First-principles data

* ZrS2 [R-3m], vacant S site (Va_S), Wyckoff 6c, x = 0, y = 0, z = 0.21: r2SCAN+rVV10 with HSE06 band edges (remark: further charges may be stable) no. of unpaired electrons for defect charge +2 0.00, no. of unpaired electrons for defect charge +1 1